an SnS-type monolayer of GeSe, at +2% biaxial strain, in a form with the polar displacement turned along the zigzag axis, on the polar form's lattice by r²SCAN+rVV10 (remark: not checked against measurements) -> total energy with respect to the polar structure 605.82 meV per 4-atom cell
1L-SnSe in the SnS-type phase, at +4% biaxial strain, in a form with no polar shift, on the polar form's lattice by PBEsol (remark: not checked against measurements) -> total energy with respect to the polar structure 29.38 meV per 4-atom cell
an SnS-type monolayer of SnS, at -2% strain along the armchair axis with the other axis held, in a form with no polar shift, on the polar form's lattice by HSE06 on r²SCAN+rVV10 geometries (remark: not checked against measurements) -> total energy with respect to the polar structure 74.84 meV per 4-atom cell
1L-GeS in the SnS-type phase, at +4% strain along the armchair axis with the other axis held, in a form with the polar displacement turned along the zigzag axis, on the polar form's lattice by r²SCAN+rVV10 (remark: not checked against measurements) -> total energy with respect to the polar structure 1057.91 meV per 4-atom cell
1L-SnTe in the SnS-type phase, at -4% biaxial strain, in a form with no polar shift, on the polar form's lattice by LDA (remark: not checked against measurements; it has no polar well) -> total energy with respect to the polar structure 0.00 meV per 4-atom cell